Calculated properties

Within r²SCAN+D3(BJ), the Se_{P} defect (site 1 of 8) in Al₃B₂Ga₃P₈ in #160 (1 out of 24) is found to have a substitution energy of 0.51 eV.

Within DFT-r2SCAN, a (110) slab of Ag₃Cu₇ in #123 (8.0-Å-thick slab) is found to have a mean distance to the nearest neighbour of 2.503 Å, a distance between the film's outermost nuclei of 6.184 Å and a shortest distance between two atoms of 2.394 Å.

The Pd_{Ir} defect in L12 Ir₃Ti (1 out of 24) was studied in DFT-PBEsol, where its density of states within about 0.4 eV of the Fermi level equals 0.708 states/eV per atom.

Within DFT-r2SCAN, PdPtTi₁₀ in #12 is found to have a volume of 16.4 Å³/atom.

Within mBJ, HgMg₂Se₃ in #9 (remark: doubtful) is found to have a hole mass (harmonic mean over directions) of 0.691 m_e.

A (110) slab of Pt₃S₂Se₂Te₂ in #12 (11.0-Å-thick slab) was studied in BEEF-vdW (remark: doubtful: it includes the strain energy of another functional's geometry), where its surface energy equals 0.71 J/m2.

Within r²SCAN+rVV10, a neutral Hf interstitial in Hf6PdAs2 in P31m (27-atom cell) is found to have a density of states within about 0.4 eV of the Fermi level of 0.620 states/eV per atom.

Within r²SCAN+rVV10, a (110) slab of MnV₄W₃ in #123 (8.5-Å-thick slab) is found to have a surface energy of 3.45 J/m2.

Within DFT-r2SCAN, the Cr_{Mo} defect in AlCMoNb in #186 (1 out of 8) is found to have a lattice constant a of 3.061 Å, a lattice constant c of 13.56 Å, a mean distance from the doped site to its 3 nearest neighbours of 1.995 Å and a change in volume per atom of -0.910 %.

S substituting for F (6-fold site) in K2ZnF4 in I4/mmm (1 in 20) was studied in SevenNet-l3i5 (machine-learned potential), where its substitution energy equals 5.34 eV.

The (100) surface of Sc4Bi2O in I4/mmm (6.4 Å film) was studied in DFT (LDA) (remark: doubtful: it includes the strain energy of another functional's geometry), where its surface energy equals 1.21 J/m2.

The neutral Hᵢ defect in Ba₄Ni in #43 (30-atom supercell, Ni-rich conditions) was studied in DFT-PBEsol, where its formation energy equals -0.65 eV.